Q: What does HSEsol give for monoclinic Bi2Sb2S2Te3Se (Cm, no. 8) (remark: doubtful: it includes the strain energy of another functional's geometry)?
A: The mixing energy relative to BiSbSTe2 and BiSbSSe2 in the Cm structure is 15.67 meV per atom.